{"compound": "rhombohedral Mn3O6Ti", "space_group": "R3, rhombohedral", "method": "r2SCAN+U", "E_f [eV atom⁻¹]": -2.40}
{"compound": "monoclinic magnesium pyroborate (Mg2B2O5)", "space_group": "P21/c, monoclinic", "method": "PBE0", "E_f [eV atom⁻¹]": -2.74}
{"compound": "NbSiSeBr7", "space_group": "C2", "method": "r2SCAN+rVV10", "E_f [eV atom⁻¹]": -0.91}
{"compound": "monoclinic Co7Fe5Si8", "space_group": "Pm, monoclinic", "method": "DFT-r2SCAN", "E_f [eV atom⁻¹]": -0.35}
{"compound": "tetragonal Ni2Sn2Th", "space_group": "P4/nmm, tetragonal", "method": "DFT-r2SCAN", "E_f [eV atom⁻¹]": -0.53}
{"compound": "monoclinic BiO3Pm", "space_group": "Cm, monoclinic", "method": "DFT-r2SCAN", "E_f [eV atom⁻¹]": -2.48}
{"compound": "NbS2Cl2", "space_group": "C2/m", "method": "r2SCAN+rVV10", "E_f [eV atom⁻¹]": -1.28}
{"compound": "tetragonal Na2O4RbV", "space_group": "I-42m, tetragonal", "method": "DFT-r2SCAN", "E_f [eV atom⁻¹]": -2.35}